Computed values

We ran DFT (PBEsol) on Au substituting for Rh (Au_Rh) (site 1 of 3) in monoclinic B4Ir3Rh3Sc2 [P2/m] (1 out of 6) and found that its average DOS within approximately ±0.4 eV of the Fermi level is 0.401 states/eV per atom.
We ran hybrid DFT (HSE06) on Zn substituting for Pt (Zn_Pt) (4-fold site) in orthorhombic Al4IrPt3Sr2 [C222] (1 out of 9) and found that its average DOS within approximately ±0.4 eV of the Fermi level is 0.394 states/eV per atom.
When monoclinic Ge5Si4Sn3 [Pm] is calculated with PET-OMat-S (machine-learned potential), the bulk modulus B0 is 56 GPa.
When the (11-20) surface of rhombohedral Ag2Ca2Ge2La [R-3m] (t_film = 4.6 Å) is calculated with r²SCAN+SOC, the average DOS within approximately ±0.2 eV of the Fermi level is 0.601 states/eV per atom.